Relaxed structures from a DFT study of Ba on Al's site in GaAlSb2 (P-4m2)

They can include metastable forms and reference structures, such as a clean host or a free molecule. Learned potentials proposed many of the starting structures, and made any amorphous part.

A periodic cell (Al11BaGa12Sb24, charge -1), relaxed in DD-RSH-CAM:
48
Lattice="-4.3383 -8.6766 -6.1288 4.3383 -8.6766 6.1288 -8.6766 4.3383 6.1288" pbc="T T T"
Al -2.174 -11.133 -3.059
Al -6.597 -6.439 -3.136
Sb -2.109 -4.7 -1.657
Sb -2.214 -13.275 -1.564
Sb -6.538 -8.596 -1.571
Sb -6.466 -4.294 -1.582
Sb -2.198 -9.872 -0.69
Ga -4.223 -4.294 -0.107
Ga -0.115 -17.214 0.038
Ga -4.368 -12.978 0.009
Ga -0.066 -12.892 -0.048
Ga -4.428 -8.65 0.047
Ga -8.703 -8.542 -0.009
Ga -8.576 -4.093 -0.014
Sb -8.491 -1.854 1.429
Sb -0.144 -15.006 1.482
Sb -4.345 -6.427 1.492
Sb 0.03 -6.428 1.465
Sb -8.683 -6.346 1.526
Sb -4.236 -2.147 1.475
Sb 0.025 -2.095 1.528
Sb -4.472 -10.844 1.617
Sb 0.096 -10.827 1.605
Ba -10.743 -3.473 2.938
Al -2.182 -10.813 2.99
Al -6.502 -6.45 3.046
Al -2.137 -6.429 2.978
Al -6.403 -2.075 2.975
Al 2.221 -11.123 3.144
Al -2.127 -2.118 3.068
Al -6.596 -10.836 3.171
Sb 2.163 -8.865 4.543
Sb -2.11 -8.599 4.463
Sb -6.518 -4.245 4.529
Sb -6.525 -8.599 4.593
Sb -2.183 -4.299 4.567
Sb -6.513 0.059 4.567
Sb -6.539 -12.972 4.711
Ga -4.248 -8.461 5.991
Ga 0 -8.649 6.091
Ga -4.362 -4.231 6.111
Ga -8.721 0.085 6.061
Ga -8.631 -4.313 6.158
Sb -0.1 -6.479 7.637
Sb -4.342 -2.066 7.645
Sb -4.367 -6.402 7.655
Al -6.513 -2.381 9.137
Al -2.221 -6.421 9.218

A periodic cell (Al11BaGa12Sb24, charge -1), relaxed in HSE06:
48
Lattice="-4.3383 -8.6766 -6.1288 4.3383 -8.6766 6.1288 -8.6766 4.3383 6.1288" pbc="T T T"
Al -6.559 -6.608 -3.184
Sb -6.451 -4.441 -1.652
Sb -2.194 -12.844 -1.578
Sb -2.126 -8.413 -1.571
Sb -6.494 -8.693 -1.535
Sb -2.169 -3.153 -0.697
Ga -4.265 -8.709 -0.052
Ga -8.591 -4.5 -0.117
Ga -0.094 -13.171 -0.02
Ga -0.048 -8.753 -0.002
Ga -4.407 -4.343 0.066
Sb -0.138 -15.384 1.398
Sb -8.528 -2.384 1.382
Sb -0.024 -10.953 1.507
Sb -4.35 -10.866 1.502
Sb -8.657 -6.577 1.522
Sb -4.334 -6.559 1.517
Sb 0.01 -6.544 1.505
Sb -4.391 -2.156 1.621
Sb 0.114 -2.141 1.62
Al -2.185 -10.887 3.047
Al 2.124 -10.62 3.043
Al -2.155 -6.504 3.036
Al -2.143 -2.167 3.044
Al -6.509 -10.877 3.053
Al -6.496 -6.561 3.073
Al -10.762 -6.268 3.141
Al -6.549 -2.193 3.092
Ba -10.829 -1.008 3.082
Sb -2.147 -8.688 4.537
Sb 2.132 -8.473 4.535
Sb -6.502 -13.062 4.564
Sb -6.532 -8.737 4.621
Sb -6.536 -4.388 4.603
Sb -2.185 -4.343 4.584
Sb -6.529 -0.015 4.595
Ga -4.283 -8.843 6.086
Ga -0.011 -8.712 6.131
Ga -4.364 -4.414 6.116
Ga -0.01 -4.353 6.109
Ga -4.33 -0.066 6.114
Ga -8.616 0.022 6.21
Sb -4.394 -6.621 7.626
Sb -0.088 -6.532 7.625
Sb -4.345 -2.229 7.642
Al -2.234 -6.537 9.169
Al -6.517 -1.976 9.156
Ga -4.386 -4.47 12.152

A periodic cell (Al11BaGa12Sb24, charge -1), relaxed in DD-RSH-CAM:
48
Lattice="-4.3383 -8.6766 -6.1288 4.3383 -8.6766 6.1288 -8.6766 4.3383 6.1288" pbc="T T T"
Al -6.567 -6.616 -3.183
Sb -6.447 -4.444 -1.667
Sb -2.188 -12.82 -1.58
Sb -2.125 -8.347 -1.609
Sb -6.497 -8.697 -1.538
Sb -2.172 -3.129 -0.698
Ga -4.252 -8.705 -0.069
Ga -8.583 -4.514 -0.117
Ga -0.098 -13.197 -0.006
Ga -0.061 -8.757 -0.015
Ga -4.404 -4.354 0.058
Ga 0.05 -4.33 0.072
Sb -0.126 -15.414 1.43
Sb -8.54 -2.407 1.408
Sb -0.026 -10.957 1.509
Sb -4.348 -10.861 1.501
Sb -8.658 -6.586 1.536
Sb -4.335 -6.566 1.523
Sb 0.007 -6.554 1.509
Sb -4.393 -2.167 1.627
Sb 0.12 -2.156 1.63
Al -2.186 -10.886 3.045
Al 2.12 -10.583 3.042
Al -2.158 -6.504 3.038
Al -2.142 -2.167 3.041
Ba -10.827 -0.925 3.019
Al -6.505 -10.872 3.055
Al -6.495 -6.566 3.079
Al -10.757 -6.235 3.149
Al -6.549 -2.196 3.099
Sb -2.147 -8.691 4.533
Sb 2.134 -8.442 4.536
Sb -6.497 -13.06 4.56
Sb -6.532 -8.74 4.628
Sb -6.536 -4.391 4.601
Sb -2.186 -4.342 4.579
Sb -6.53 -0.016 4.591
Ga -8.721 4.19 6.023
Ga -4.278 -8.863 6.096
Ga -0.01 -8.721 6.133
Ga -4.364 -4.423 6.12
Ga -0.008 -4.355 6.109
Ga -4.333 -0.075 6.119
Sb -4.398 -6.631 7.637
Sb -0.094 -6.536 7.629
Sb -4.343 -2.237 7.653
Al -2.237 -6.536 9.173
Al -6.518 -1.95 9.151
